{"formula": "NbRh3Ba4O12", "sg": "R-3m, no. 166", "case": "dilute Co dopant", "xc": "DFT (r2SCAN)", "remark": "it replaces Rh", "solution energy at the solubility limit [eV]": -0.21, "change in volume on solute incorporation [Å³ per solute atom]": -2.3, "magnetic moment m of the solute [Bohr magnetons]": 0.8}
{"formula": "In3Te", "sg": "Imma, no. 74", "case": "dilute Al dopant", "xc": "r2SCAN+rVV10", "remark": "it replaces Te", "solution energy at the solubility limit [eV]": 0.50, "change in volume on solute incorporation [Å³ per solute atom]": -14.9}
{"formula": "orthorhombic WB", "case": "dilute lanthanum on the tungsten site (La_W)", "xc": "DFT (r2SCAN)", "solution energy at the solubility limit [eV]": 5.52, "change in volume on solute incorporation [Å³ per solute atom]": 13.1}
{"formula": "ZnRhTb", "sg": "Pnma, no. 62", "case": "dilute Mo dopant", "xc": "DFT (r2SCAN)", "remark": "it replaces Zn", "solution energy at the solubility limit [eV]": 1.34, "change in volume on solute incorporation [Å³ per solute atom]": 4.2}
{"formula": "GaPd2Sc", "sg": "Fm-3m, no. 225", "case": "dilute Mn dopant", "xc": "DFT (r2SCAN)", "remark": "it replaces Sc", "solution energy at the solubility limit [eV]": 0.13, "change in volume on solute incorporation [Å³ per solute atom]": -4.4, "magnetic moment m of the solute [Bohr magnetons]": 4.0}
{"formula": "hexagonal GaMn3", "case": "dilute Cu dopant", "xc": "DFT (r2SCAN)", "remark": "it replaces Ga", "solution energy at the solubility limit [eV]": 0.29, "change in volume on solute incorporation [Å³ per solute atom]": -1.4}
{"formula": "pyrite-type SiP2", "sg": "Pa-3", "case": "dilute Sb solute", "xc": "DFT (r2SCAN)", "remark": "it replaces Si", "solution energy at the solubility limit [eV]": 1.11, "change in volume on solute incorporation [Å³ per solute atom]": 13.9}
{"formula": "Ga4Co2Mn", "sg": "P4/mmm, no. 123", "case": "dilute Fe dopant", "xc": "DFT (r2SCAN)", "remark": "it replaces Co", "solution energy at the solubility limit [eV]": 0.24, "change in volume on solute incorporation [Å³ per solute atom]": 2.2, "magnetic moment m of the solute [Bohr magnetons]": 2.4}
{"formula": "ZnNiSb", "sg": "F-43m, no. 216", "case": "dilute Mn dopant", "xc": "DFT (r2SCAN)", "remark": "it replaces Zn", "solution energy at the solubility limit [eV]": 0.11, "change in volume on solute incorporation [Å³ per solute atom]": 0.7, "magnetic moment m of the solute [Bohr magnetons]": 3.9}
{"formula": "In2PdYb", "sg": "Cmcm, no. 63", "case": "dilute As dopant", "xc": "DFT (r2SCAN)", "remark": "it replaces In", "solution energy at the solubility limit [eV]": 1.40, "change in volume on solute incorporation [Å³ per solute atom]": -6.4}
{"formula": "Ti4ON3", "sg": "Pm-3m, no. 221", "case": "dilute Al dopant", "xc": "DFT (r2SCAN)", "remark": "it replaces Ti", "solution energy at the solubility limit [eV]": 1.64, "change in volume on solute incorporation [Å³ per solute atom]": -2.0}
{"formula": "delta-AuSn", "sg": "P63/mmc", "case": "dilute Ag solute", "xc": "DFT (r2SCAN)", "remark": "it replaces Sn", "solution energy at the solubility limit [eV]": 0.17, "change in volume on solute incorporation [Å³ per solute atom]": -7.4}
{"formula": "PtSc3Si3", "sg": "Pnma, no. 62", "case": "dilute P dopant", "xc": "DFT (r2SCAN)", "remark": "it replaces Si", "solution energy at the solubility limit [eV]": 0.86, "change in volume on solute incorporation [Å³ per solute atom]": -2.4}
{"formula": "Zr5Sb3S", "sg": "P6_3/mcm, no. 193", "case": "dilute Si dopant", "xc": "DFT (r2SCAN)", "remark": "it replaces Sb", "solution energy at the solubility limit [eV]": 0.48, "change in volume on solute incorporation [Å³ per solute atom]": -7.8}
{"formula": "zeta-Fe2N-type W2C", "case": "dilute magnesium on the tungsten site (Mg_W)", "xc": "DFT (r2SCAN)", "solution energy at the solubility limit [eV]": 0.20, "change in volume on solute incorporation [Å³ per solute atom]": 0.8}
{"formula": "Zr3Ge", "sg": "P4_2/n, no. 86", "case": "dilute Sb dopant", "xc": "DFT (r2SCAN)", "remark": "it replaces Ge", "solution energy at the solubility limit [eV]": 0.15, "change in volume on solute incorporation [Å³ per solute atom]": 8.5}